First-principles data

DFT (PBE) run on ordered Ga0.5Al0.5N, film, in (110) orientation,, film thickness ~10 Å, {100}-oriented with respect to the parent cubic axes finished: valence band maximum below the vacuum level = 4.37 eV
SevenNet-l3i5 (machine-learned potential) run on In2GaTe2Se(11-20) slab [P3m1], d_slab = 6.3 Å finished: surface energy σ = 0.19 J m⁻²
DFT (PBE) run on Fe2CoNi(110) slab [P4/mmm], d_slab = 8.2 Å finished: surface energy σ = 1.89 J m⁻²
r2SCAN+D3(BJ) run on W3MoS8 [P-6m2], neutral S vacancy (site 2 of 4), 48-atom cell, from the pure elements finished: formation enthalpy = 3.57 eV